First-principles data

At the r²SCAN+rVV10//rev-vdW-DF2 level, the dissociation of adsorbed CH3OH to adsorbed CH3 and OH on the Ir(211) surface with CH2CHCH2 preadsorbed at a coverage of 1.8 nm⁻² (1.09 nm² surface supercell) (remark: the same calculation in rev-vdW-DF2 missed its lab check on clean surfaces' barriers) shows an activation energy (E_a) relative to the adsorbed reactant state of 1.57 eV, an E_a of the reverse step, with the products adsorbed apart as the reference of 2.84 eV, an apparent activation barrier, referenced to the gas-phase reactant of 0.69 eV and a transition-state destabilisation relative to the clean surface, both energies referenced to the gas (positive = less stable) of 0.20 eV.

At the rev-vdW-DF2 level, *Si2H6 → *SiH3SiH2 + *H on Rh(111) predosed with fluorine to 11.9 atoms nm⁻² (1.01 nm² surface supercell) (remark: this method missed its lab check on clean surfaces' barriers; an adsorbed state may be short-lived; it may split as it lands; the saddle has no imaginary mode on a rigid slab; a reactant or product has no intact minimum) shows an activation energy (E_a) relative to the adsorbed reactant state of 0.13 eV.